* 4H-SiC (space group P63mc), platinum interstitial defect (Pt_i), 4H polytype, charge -1, spin 1/2, about C1 symmetry, nucleus: Si with 4 C at 1.87 to 1.90 Å and 1 Si at 2.54 Å, 2.54 Å from the atom with the most spin: DD-PBE0 on HSE06 geometries ∫(ρ↑ − ρ↓) dV over the atom's Voronoi cell 0.043 electrons
* monoclinic HfO2 (space group P21/c), Br on O's site, charge 0, spin 1/2, on the O site with 3 Hf at a mean 2.08 Å, about C1 symmetry, nucleus: Hf with 7 O at 2.04 to 2.28 Å, 3.05 Å from the atom with the most spin: HSE06 hybrid DFT ∫(ρ↑ − ρ↓) dV over the atom's Voronoi cell 0.175 electrons, s contribution to the site's PAW-sphere spin magnetisation 0.001 electrons, integrated p spin density inside the atomic PAW sphere 0.003 electrons, d-projected spin magnetization within the atom's PAW sphere 0.148 electrons